compound; symmetry; case; functional; remark; formation energy [eV]
La2PtPdP2; P-6m2; neutral La vacancy, 24-atom cell, from the pure elements; r2SCAN; -; 4.81
HfTiP; P31m; neutral V_P center (next to 6 Hf and 3 Ti), 27-atom supercell, referenced to the pure elements; HSE06; doubtful: it includes the strain energy of another functional's geometry; 4.84
Nb2Co3Cu; R-3m; neutral Cu_Nb center, 24-atom supercell, referenced to the pure elements; optB86b-vdW; doubtful: it includes the strain energy of another functional's geometry; 0.74
SnSi7Ge8; Pmm2; neutral Si vacancy (site 1 of 5), 32-atom cell, from the pure elements; rev-vdW-DF2; doubtful: it includes the strain energy of another functional's geometry; 0.93
CsYCdBr6; P312; neutral Br_i center, 27-atom supercell, referenced to the pure elements; optPBE-vdW; doubtful: it includes the strain energy of another functional's geometry; 0.28
Ca4MgGa3; P4/mmm; neutral V_Ga center (site 3 of 3), 32-atom supercell, referenced to the pure elements; PBEsol; -; 1.08
La2CuAl3; P63/mmc; neutral V_Cu center, 36-atom supercell, referenced to the pure elements; HSE06; doubtful: it includes the strain energy of another functional's geometry; 1.69
NaIn2GaI4; P2/m; neutral I-on-Na antisite, 32-atom cell, from the pure elements; PET-OMat-S (machine-learned potential); -; 2.86
Zn5Se2Te3; Imm2; neutral Li_i center, 30-atom supercell, referenced to the pure elements; PBEsol; -; 0.35
CsBC4N4; I41/a; neutral V_Cs center, 40-atom supercell, referenced to the pure elements; TM; doubtful: it includes the strain energy of another functional's geometry; 7.31
V5W11; P4/mmm; neutral v_W center (site 1 of 4), in the tungsten-rich limit, using a cell of 32 atoms; r2SCAN; -; 4.43
CsCl-type CaPd; -; neutral V_Pd center, in the calcium-rich limit, using a cell of 32 atoms; PBEsol; -; -0.28
Zr4InC2Se; P-6m2; neutral V_In center, 32-atom supercell, referenced to the pure elements; BLYP; doubtful: it includes the strain energy of another functional's geometry; 1.90
BaCu2GaS4; I-42m; neutral Ga_S center, 32-atom supercell, referenced to the pure elements; PBEsol; -; 1.71
La3PtSi3; P-1; neutral Kr_i center, 28-atom supercell, referenced to the pure elements; PET-MAD-S 1.6 (machine-learned potential); -; 5.00
LaZrNO2; Pnma; neutral O_i center, 40-atom supercell, referenced to the pure elements; SevenNet-0+D3(BJ) (machine-learned potential); -; -0.96
AgNO3; R-3c; neutral V_O center, 30-atom supercell, referenced to the pure elements; HSE06; -; 1.22
Cd4SnS4Se; R3m; neutral V_Cd center (site 1 of 4), 30-atom supercell, referenced to the pure elements; PBEsol; doubtful: it relaxed to a cell whose proportions differ from the given one's by over 8%; 1.02
Mg2FeO4; I41/amd; neutral N_i center, 28-atom supercell, referenced to the pure elements; LDA; doubtful: it includes the strain energy of another functional's geometry; 1.57
BaN3Cl; P21/m; neutral N_Cl center, 30-atom supercell, referenced to the pure elements; r2SCAN; -; 6.68
KThCuS3; Cmcm; neutral V_Cu center, 36-atom supercell, referenced to the pure elements; r2SCAN; -; 1.48
Ge3Si; Pmmn; neutral V_Ge center (next to 3 Ge and 1 Si), in the silicon-rich limit, using a cell of 32 atoms; PBEsol; -; 2.86
ScZr2InN; P4/mmm; neutral O_i center, 30-atom supercell, referenced to the pure elements; vdW-DF-cx; doubtful: it includes the strain energy of another functional's geometry; -4.44
CsNa2As; Pmmn; neutral Na vacancy, 32-atom cell, from the pure elements; PBEsol; -; 0.97
HfFeIn5; Pmmm; neutral Hf vacancy, 28-atom cell, from the pure elements; PET-OMat-S (machine-learned potential); -; 0.09
TiPt2S2Se4; P-3m1; neutral S vacancy, 36-atom cell, from the pure elements; HSE06+D3(BJ); doubtful: it includes the strain energy of another functional's geometry; 2.88
In5GaAs2Sb4; P1; neutral As_Sb center (site 4 of 4), 36-atom supercell, referenced to the pure elements; SOGGA11; doubtful: it includes the strain energy of another functional's geometry; -0.42
Mn2CrGeS6; R3; neutral Li interstitial, 30-atom cell, from the pure elements; r2SCAN; -; -1.96
Al7As5Sb2; I-4m2; neutral Sb vacancy, 28-atom cell, from the pure elements; MACE-MPA-0 (machine-learned potential); -; 2.77
ZnCd3Se4; P-43m; neutral Zn_Cd center, 32-atom supercell, referenced to the pure elements; PBEsol; -; -0.15
Ti2RhCo5; I4/mmm; neutral Co_Ti center, 32-atom supercell, referenced to the pure elements; PBEsol; doubtful: the cells may be in different spin or electronic states, so their differences needn't come from the stated change; 2.00
SrMg6Al2; P4/mmm; neutral Al vacancy, 72-atom cell, from the pure elements; PBEsol; -; 0.63